Computed values

Task: estimate the r2SCAN+rVV10 result for Tl₃AgTe₂ in P2₁/c, monoclinic.
Answer: elongation ratio of the Wulff shape 1.06, flatness of the equilibrium crystal habit 1.185, largest {hkl} Wulff area fraction 35 %, surface energy weighted by Wulff facet area fractions 0.36 J/m², formation energy of a 5-nanometer particle -0.205 eV/atom and sphericity (Wulff construction) 0.93